DFT results

Q: What does r2SCAN+rVV10 with PBEsol's Born charges and ε∞ give for a (110)-oriented rock-salt SrO/BaO superlattice (1 and 1 cation planes in turn, stress-free, space group P4mm, pseudocubic axes a ≤ b, single domain at 0 K and fixed strain) (remark: not checked against measurements; functionals disagree on how polar it is; the cell is polar, so this may be a frozen ferroelectric's response)?
A: The relative permittivity perpendicular to the layers, evaluated between ±1 MV/cm is 49.4, the field-induced out-of-plane polarization at 1 MV/cm is 4.28 μC/cm2 and the dielectric energy density under a field of 1 MV/cm applied normal to the layers is 2.08 J/cm³.